First-principles data

formula; space group; system; functional; remark; result
monoclinic hafnia; -; Hf-site vanadium, total magnetization (μB): 1 for q = +2, 0 for q = +1; HISS + one-dimensional multiphonon theory with HSE06 coupling; "the same atoms are lower as another defect; the host also self-traps holes; such values missed their lab check badly, and real capture can be far faster"; direct multiphonon-emission cross section for valence-band hole capture at 300 K, q = +1 1.5e-18 cm²
alpha-gallium nitride; -; In_Ga-V_N pair, total magnetization (μB): 0 for q = +3, 1 for q = +2; HSE06 + one-dimensional multiphonon theory; "the repulsion is overstated; depends on where the coupling is taken; such values missed their lab check badly, and real capture can be far faster"; "direct multiphonon-emission cross section for valence-band hole capture at 300 K, q = +2 2.6e-23 cm²; direct multiphonon-emission cross section for valence-band hole capture at 450 K, q = +2 6.3e-22 cm²; hole trapping coefficient at 300 K via direct multiphonon emission, trap charge state +2 prior to capture 2.6e-16 cm³/s; apparent activation energy Eσ for hole capture at charge +2, from the cross-section near 300 K 0.24 eV"
4H-silicon carbide; P63mc, no. 186; Be_Si, at the h site of Si, total magnetic moment 1 μ_B for q = -1 and 0 μ_B for q = -2; r2SCAN + one-dimensional multiphonon theory with HSE06 coupling; such values missed their lab check badly, and real capture can be far faster; direct multiphonon electron capture cross-section at 300 K, charge state -1 2.2e-21 cm²
beta-Si3N4; P63/m; As on Si's site, net spin 0 μB at charge -1 and 1 μB at charge -2; DD-r2SCAN + one-dimensional multiphonon theory with HSE06 coupling; "it has rearranged away from the named sites; one charge is never the lowest (negative U); the carrier changes its orbital on the way; from an extrapolated curve; depends on where the coupling is taken; such values missed their lab check badly, and real capture can be far faster"; direct multiphonon electron capture cross-section at 300 K, charge state -1 3.5e-18 cm²